Simulation summary

trigonal BaCd₂V₂O₈ (P3̄) was studied in DFT-r2SCAN, where its average volume per atom equals 18.6 Å3/atom.
tetragonal Cs₂GeBrF₅ (I4mm) was studied in r2SCAN+rVV10, where its theoretical density equals 4.47 g/cc, its energy relative to the most stable decomposition products equals 33 meV per atom and its cohesive energy of the solid equals 4.02 eV per atom.